Calculated properties

ordered Sr₀.₅Ca₀.₅F [R3̄m]
functional: DFT (r2SCAN)
average on-site IFC (Sr): 87 N/m
average on-site IFC (Ca): 72 N/m
average on-site IFC (F): 62 N/m

BaY₂NiO₅ [Immm]
functional: r²SCAN+U
average on-site IFC (Ba): 86 N/m
average on-site IFC (Y): 239 N/m
average on-site IFC (Ni): 253 N/m
average on-site IFC (O): 153 N/m

olivine-type LiInSiO₄
functional: DFT (r2SCAN)
average on-site IFC (Li): 45 N/m
average on-site IFC (In): 282 N/m
average on-site IFC (Si): 727 N/m
average on-site IFC (O): 287 N/m

Y₃GaS₆ [Cmc2₁]
functional: DFT (r2SCAN)
average on-site IFC (Y): 129 N/m
average on-site IFC (Ga): 182 N/m
average on-site IFC (S): 121 N/m

NiGa₂Te₄ [P1]
functional: r²SCAN+rVV10
average on-site IFC (Ni): 111 N/m
average on-site IFC (Ga): 119 N/m
average on-site IFC (Te): 110 N/m

ordered Sn₀.₂₅Ge₀.₇₅S [Pm]
functional: r²SCAN+rVV10
average on-site IFC (Sn): 91 N/m
average on-site IFC (Ge): 98 N/m
average on-site IFC (S): 102 N/m

MgCu₄In [F4̄3m]
functional: DFT (r2SCAN)
average on-site IFC (Mg): 64 N/m
average on-site IFC (Cu): 107 N/m
average on-site IFC (In): 81 N/m

ScZr₆N₈ [Fm3̄m]
functional: DFT (r2SCAN)
average on-site IFC (Sc): 298 N/m
average on-site IFC (Zr): 240 N/m
average on-site IFC (N): 193 N/m

Sr₂MnAsO₆ [I4/m]
functional: r²SCAN+U
average on-site IFC (Sr): 124 N/m
average on-site IFC (Mn): 285 N/m
average on-site IFC (As): 463 N/m
average on-site IFC (O): 183 N/m

L10 TiAl
functional: DFT (r2SCAN)
average on-site IFC (Ti): 145 N/m
average on-site IFC (Al): 124 N/m

Li2Pt(OH)6 [P-3]
functional: r²SCAN+rVV10
average on-site IFC (Li): 51 N/m
average on-site IFC (Pt): 777 N/m
average on-site IFC (O): 401 N/m
average on-site IFC (H): 266 N/m

Ba₂AlGeP [P2₁/m]
functional: r²SCAN+rVV10
average on-site IFC (Ba): 62 N/m
average on-site IFC (Al): 125 N/m
average on-site IFC (Ge): 76 N/m
average on-site IFC (P): 113 N/m